Computed values

At the PET-OMat-S (machine-learned potential) level, hexagonal V3Co2Ga3 (space group P-62m) shows a bulk modulus of 163 GPa.
According to PET-OMat-S (machine-learned potential), rhombohedral MgHg2Zn2Se5 (space group R3m) (on the lattice of CdHg2Zn2Se5) has a bulk modulus of 42 GPa.
At the MACE-MPA-0+D3(BJ) (machine-learned potential) level, rhombohedral Ca2AuO2Cl (space group R-3m) shows a bulk modulus of 67 GPa.
At the PET-OMat-S (machine-learned potential) level, Zr4RhFe (space group I422) shows a bulk modulus of 115 GPa.
According to Stillinger-Weber (force field), rhombohedral ordered Zn0.5Cd0.5Se (space group R3m) has a bulk modulus of 60 GPa.
At the PET-OMat-S (machine-learned potential) level, orthorhombic TaTi3C2Al2 (space group Pmm2) shows a bulk modulus of 128 GPa.
According to SevenNet-0 (machine-learned potential), orthorhombic KO2Cl (space group Cmcm) has a bulk modulus of 12 GPa.
According to DFT (r2SCAN), L21 VCo2Sn has a bulk modulus of 191 GPa.
At the CHGNet 0.3.0 (machine-learned potential) level, BaHfV2O8 (space group P-3m1) shows a bulk modulus of 49 GPa.
At the hybrid DFT (HSE06) level, triclinic SrAsP2 (space group P-1) (on the lattice of BaAsP2) shows a bulk modulus of 29 GPa.
At the hybrid DFT (HSE06) level, hexagonal YAgSi (space group P6_3/mmc) shows a bulk modulus of 90 GPa.
According to MACE-MPA-0 (machine-learned potential), tetragonal IrCu3Al4 (space group P4/mmm) has a bulk modulus of 147 GPa.
According to DFT (PBEsol), orthorhombic Nb11W (space group Immm) has a bulk modulus of 191 GPa.
According to DFT (PBEsol), orthorhombic FeAu2In (space group Pmmm) has a bulk modulus of 140 GPa.
At the DFT (r2SCAN) level, cubic WPd3 (space group Pm-3n) shows a bulk modulus of 242 GPa.
According to DFT (r2SCAN), Ta4TiV3Fe4 (space group P2/m) has a bulk modulus of 234 GPa.